Calculated properties

O$_2$/Rh(111) system at 1/4 ML O precoverage and -2% applied strain | HSE06 (VASP, layers: 4) | energy barrier for O$_2$ dissociation: 0.00 eV | dissociative chemisorption energy ΔE$_{diss}$ of O$_2$: -2.45 eV | surface work function φ prior to O$_2$ adsorption: 6.03 eV
O$_2$/V(110) with 3/8 ML coadsorbed oxygen (distant from the pair) | HSE06 (VASP) | energy barrier for O$_2$ dissociation: 0.04 eV | dissociative chemisorption energy ΔE$_{diss}$ of O$_2$: -9.28 eV | surface work function φ prior to O$_2$ adsorption: 4.88 eV
O$_2$ on 1 ML Rh/Ir(111) at an oxygen coverage of 1/2 ML | r²SCAN (VASP, free layers: 2, k points: 12, layers: 4, spin orbit: False) | energy barrier for O$_2$ dissociation: 0.32 eV | dissociative chemisorption energy ΔE$_{diss}$ of O$_2$: -2.13 eV | surface work function φ prior to O$_2$ adsorption: 6.25 eV
O2 on a monolayer of Pd on Au(111), with oxygen at 1/4 ML | HSE06 (our DFT code) | energy barrier for O$_2$ dissociation: 1.3 eV | dissociative chemisorption energy ΔE$_{diss}$ of O$_2$: -1.11 eV | surface work function φ prior to O$_2$ adsorption: 5.73 eV
O2 on a monolayer of Rh on Pt(111), bare | BEEF-vdW (VASP) | energy barrier for O$_2$ dissociation: 0.00 eV | dissociative chemisorption energy ΔE$_{diss}$ of O$_2$: -4.34 eV | surface work function φ prior to O$_2$ adsorption: 5.36 eV